CsRbHg2SbP (P-3m1)
functional: PET-OMat-S (machine-learned potential)
Hill-averaged shear modulus GH: 13.25 GPa
Young's modulus E in the Hill approximation: 33.14 GPa
single-crystal elastic constant C11: 58.68 GPa
single-crystal elastic constant C12: 24.62 GPa
single-crystal elastic constant C13: 5.80 GPa
single-crystal elastic constant C33: 29.20 GPa

IrRh₆Cd (P4/mmm)
functional: PET-OMAD-S (machine-learned potential)
mean atomic volume: 14.1 Å^3/atom

Ba₂Pd₆GaAs (R3̄m), -0.5% uniaxial strain along [0001]
functional: AM05
calculated electronic band gap: 0.00 eV

MgB₂GeO₆ (R3̄)
functional: TASK
absorption edge at α = 10 μm⁻¹: 7.647 eV
R at 589 nm: 6.223 %
real refractive index (589 nm): 1.665
589 nm extinction coefficient: 0.000
real refractive index (193 nm): 1.859
193 nm extinction coefficient: 0.000